BaCu(CO3)F2 in Pbcm by r2SCAN and HSE06 → wavenumber of the most intense infrared band 1502 cm⁻¹, maximum IR mode intensity 1362 km/mol, ΣI_IR 4249 km/mol, highest polar LO phonon frequency 1584 cm⁻¹
tetragonal Al₂CaTe₄ in P4/nbm by r2SCAN+rVV10 and r2SCAN → wavenumber of the most intense infrared band 289 cm⁻¹, maximum IR mode intensity 939 km/mol, ΣI_IR 2352 km/mol, highest polar LO phonon frequency 373 cm⁻¹